Crystal  Case  Theory  Remark  Result
polar orthorhombic (Pca21) Hf0.5Zr0.5O2 with Ca on 6.25% of the cation sites and compensating vacancies on 3.12% of the O sites  lattice-matched to the polar phase's (001) plane under 0% biaxial strain, own minimum-energy orientation, cation disorder from a single Hf15Zr15Ca2O62 SQS  r²SCAN+rVV10  -  effective coordination number (ECN) of Ca 5.9; mean bond length of calcium atoms 2.308 angstrom; effective coordination number (ECN) of Hf 6.6; mean bond length of hafnium atoms 2.125 angstrom; effective coordination number (ECN) of Zr 6.5; mean bond length of zirconium atoms 2.139 angstrom
Mo_i in amorphous Y2Si2O7  midgap Fermi level  DD-PBE0 on r²SCAN geometries  not checked against measurements; a learned potential made the glass  ground-state charge state 3 e
initially bare 4H-SiC(11-20) slab + 7.5 O nm⁻²  reaction O(g) → O(surface), 1.07 nm^2 surface supercell  r²SCAN+rVV10  this method missed its lab check on metals; a rebuilt layer, which a real surface needn't reach  mean ΔE_rxn from zero up to this coverage -7.25 eV
N_O near the a-HfO2/a-InGa3Zn2O8 interface  layer: amorphous HfO2, distance from interface 1: 5.5 Å, bonded atoms: 4 Hf  HISS  one site in one model; a metastable level in HSE06; includes a wider rearrangement of the stack; the same calculation in HSE06 missed its lab check  E_t − E_v (+3/+2), a-InGa3Zn2O8 2.70 eV; E_t − E_v (+2/+1), a-InGa3Zn2O8 3.61 eV; E_t − E_v (+1/0), a-InGa3Zn2O8 2.91 eV
Al(CH3)2Cl on Al3Sc(111) with mixed Al/Sc termination and a Me-amd precoverage of 2.5 per nm²  2.03 nm² cell, Me-amd: N,N'-dimethylacetamidinate  RPBE//rev-vdW-DF2  the same calculation in rev-vdW-DF2 missed its lab check on clean surfaces; an adsorbed state may be short-lived; the clean surface's cell may differ in width; it binds differently on the clean surface  change in adsorption energy relative to the clean surface (positive = weaker binding) 1.32 eV
thermal ALD of HfSi on Si-terminated HfSi(210) (axes b < c < a) from Hf(CH3)2Cp2, then SiH2Cl2  doses: 10 Pa for 2 s then 100 Pa for 10 s, with 5 s purges  a mean-field microkinetic model on rev-vdW-DF2 (worse than guessing on published processes)  this model missed its lab check; the model has no sink for the precursor's carbon, so any that stays limits growth; no growth of HfSi, with solid SiC favoured; that may be false, as this functional puts deposition too far uphill  net growth per cycle (GPC) of Hf at 400 °C 0.00 atoms/nm²; net growth per cycle (GPC) of Si at 400 °C 0.00 atoms/nm²
Mg substituting for Ni at the Σ3 (111)[1-10] symmetric tilt grain boundary in CsCl-type NiAl  one solute atom per 0.57 nm²  DFT-PBEsol  not checked against measurements; the fracture surfaces are metastable  Rice-Wang change in work of separation per solute atom, solute left in its as-cleaved position (negative if embrittling) -0.93 eV
the reaction N2H4* → 2 NH2* on Ru(0001) precovered with 5.9 CH3 per nm²  1.02 nm² cell  rev-vdW-DF2  this method missed its lab check on clean surfaces' barriers; any barrier to entering the layer is left out  apparent activation energy relative to the gas-phase reactant -0.98 eV